DFT results

Q: What does r2SCAN give for ErAu on an α-Ga<sub>2</sub>O<sub>3</sub>(0001) substrate?
A: The interface energy is -4.68 J/m².

Q: What does dielectric-dependent PBE0 give for amorphous La0.5Ta0.5O1.22N0.52 on 4H-SiC (remark: a learned potential made the glass)?
A: The computed insulator band gap is 4.250 eV.